Calculated properties

With DFT-r2SCAN, we obtain for an arsenic-for-sulfur substitution (As(S)) in BaCoSO in P2_1/m, #11 (1-in-8 replacement) a net μ_spin per cell of 1 μB and a largest atomic spin magnetic moment of 2.381 μB.

With DFT-HSE06, we obtain for a chlorine-for-oxygen substitution (Cl(O)) (site 1 of 3) in La4Ni3O8 in Fmmm, #69 (1-in-16 replacement) (remark: doubtful: the cells may be in different spin or electronic states, so their differences needn't come from the stated change) a net μ_spin per cell of 5 μB.

Calculations on Pd substituting for Ta in LaTaO4 in Cmc21 (25% Pd) with Hartree-Fock (remark: doubtful) yield a net μ_spin per cell of 1 μB.

Calculations on a neutral Cu interstitial in Zn3In2Se6 in P3m1 (33-atom cell) with PBEsol+D3 (remark: doubtful) yield a net μ_spin per cell of 0.000 μB and a largest atomic spin magnetic moment of 0.000 μB.

With DFT-r2SCAN, we obtain for a neutral Al vacancy in HAlSO5 in C2/c (32-atom cell) a net μ_spin per cell of 3 μB and a largest atomic spin magnetic moment of 0.721 μB.

Calculations on a neutral silver antisite on the cobalt site (Ag(Co)) in Ti4CoAg in P4/mmm, #123 (periodic cell with 24 atoms) with DFT-PBEsol (remark: doubtful) yield a net μ_spin per cell of 0.693 μB.

Calculations on a hafnium-for-niobium substitution (Hf(Nb)) (3-fold site) in hexagonal perovskite Ba5Nb4O15 (1-in-4 replacement) with MN15-L yield a net μ_spin per cell of 1 μB and a largest atomic spin magnetic moment of 0.336 μB.

With r²SCAN+rVV10, we obtain for an indium-for-silicon substitution (In(Si)) in Zn2SiO4 in I-42d, #122 (1-in-4 replacement) a net μ_spin per cell of 1 μB and a largest atomic spin magnetic moment of 0.132 μB.

With DFT (LDA), we obtain for the neutral carbon self-interstitial (C(i)) in Si8C7Ge in F-43m, #216 (periodic cell with 64 atoms) (remark: doubtful: the moment doesn't fit the electron count, so bands are partly filled on this k-mesh) a net μ_spin per cell of 1.794 μB and a largest atomic spin magnetic moment of 0.211 μB.

Calculations on Sb substituting for Cd (site 1 of 2) in MgCdTe2 in Cm (1 in 12) with DFT-r2SCAN yield a net μ_spin per cell of 1 μB and a largest atomic spin magnetic moment of 0.429 μB.

Calculations on P substituting for Se (site 2 of 5) in Sn4S3Se5 in P3m1 (1 in 15) with TASK yield a net μ_spin per cell of 1 μB and a largest atomic spin magnetic moment of 0.330 μB.

Calculations on a molybdenum-for-indium substitution (Mo(In)) in hexagonal InGaO3 in P6_3/mmc, #194 (1-in-6 replacement) with PBEsol+U yield a net μ_spin per cell of 3.001 μB and a largest atomic spin magnetic moment of 2.630 μB.

With optPBE-vdW, we obtain for a bismuth-for-tin substitution (Bi(Sn)) in Ag2MnSnS4 in I-4, #82 (1-in-4 replacement) (remark: doubtful: the moment doesn't fit the electron count, so bands are partly filled on this k-mesh) a net μ_spin per cell of 0.561 μB and a largest atomic spin magnetic moment of 4.126 μB.

With DFT-r2SCAN, we obtain for a neutral vacancy on the aluminum sublattice (V(Al)) (site 6 of 6) in InAl6Sb7 in R3m, #160 (periodic cell with 42 atoms) (remark: doubtful: the moment doesn't fit the electron count, so bands are partly filled on this k-mesh) a net μ_spin per cell of 1.667 μB and a largest atomic spin magnetic moment of 0.190 μB.

Calculations on a neutral tantalum antisite on the tellurium site (Ta(Te)) in K3TaSeTe3 in R3m, #160 (periodic cell with 32 atoms) with DFT-PBEsol yield a net μ_spin per cell of 3 μB and a largest atomic spin magnetic moment of 1.013 μB.

With DFT-r2SCAN, we obtain for a nitrogen-for-oxygen substitution (N(O)) (6-fold site) in Fr3MnO4 in Imm2, #44 (1-in-16 replacement) a net μ_spin per cell of 7 μB and a largest atomic spin magnetic moment of 1.558 μB.

Calculations on Sr substituting for La in orthorhombic LaGaO3 in Pnma (1 in 8) with DFT-r2SCAN yield a net μ_spin per cell of 0.999 μB and a largest atomic spin magnetic moment of 0.056 μB.

With DFT-PBEsol, we obtain for a barium-for-rubidium substitution (Ba(Rb)) in RbEuAsS3 in P2_1/c, #14 (1-in-4 replacement) a net μ_spin per cell of 27 μB and a largest atomic spin magnetic moment of 6.732 μB.

Calculations on a tellurium-for-indium substitution (Te(In)) in YInO3 in P6_3cm, #185 (1-in-6 replacement) with DFT-r2SCAN (remark: doubtful) yield a net μ_spin per cell of 0.500 μB and a largest atomic spin magnetic moment of 0.091 μB.

With DFT-PBEsol, we obtain for a neutral vacancy on the scandium sublattice (V(Sc)) in ScMoO4F in C2/m, #12 (periodic cell with 28 atoms) (remark: doubtful: the cell isn't fully relaxed) a net μ_spin per cell of 3 μB and a largest atomic spin magnetic moment of 0.428 μB.

Calculations on a rhenium-for-silver substitution (Re(Ag)) in AgBC4N4 in P-43m, #215 (1-in-4 replacement) with PBEsol+SOC yield a net μ_spin per cell of 2.091 μB, a largest atomic spin magnetic moment of 0.960 μB and a largest orbital moment magnitude on any atom of 0.393 μB.

Calculations on a scandium-for-strontium substitution (Sc(Sr)) in cubic perovskite SrSiO3 (1-in-8 replacement) with DFT-PBEsol (remark: doubtful) yield a net μ_spin per cell of 0.481 μB and a largest atomic spin magnetic moment of 0.348 μB.

With optB86b-vdW, we obtain for a neutral vacancy on the fluorine sublattice (V(F)) in PbBiO2F in P2_1/m, #11 (periodic cell with 30 atoms) (remark: doubtful) a net μ_spin per cell of 0.332 μB and a largest atomic spin magnetic moment of 0.031 μB.

With DFT (LDA), we obtain for a niobium-for-cadmium substitution (Nb(Cd)) in Cu2CdSiS4 in Pmn2_1, #31 (1-in-4 replacement) a net μ_spin per cell of 1.001 μB and a largest atomic spin magnetic moment of 0.735 μB.